formula  system  method  shortest Ag-Cu distance [Å]  Bader charge of the Ag solute [e]  expansion normal to the boundary, relative to the clean one [Å]
Ag-containing symmetric tilt CSL boundary Σ13 (431)[-111] in fcc-Cu  Cu-site substitution, solute areal density 1.02 nm⁻²  r2SCAN  2.59  -0.07  0.05